DFT results

crystal, space group, theory, result
Zr₃MgC, "Pm3̄m, #221", HSE06, Poisson's ratio νH in the Hill approximation 0.202; polycrystalline longitudinal sound velocity 6.946 km/s; polycrystalline transverse sound velocity 4.245 km/s; Debye characteristic temperature from elastic data 521.2 K
Ti4Ru4C3N, I4mm, r2SCAN, volume per atom 11.4 Å^3/atom